Calculated properties

DFT (r2SCAN) predicts that a Zn atom (bonded to 4 O at 1.92 to 1.98 Å) in amorphous InGaZnO4 (cooled at 3 K/ps) (defect-free, quenched sample 1) (remark: such values missed their lab check; a learned potential made the glass) has a nuclear quadrupole coupling constant C_Q of ⁶⁷Zn of -15.7 MHz and an EFG tensor asymmetry of 0.72.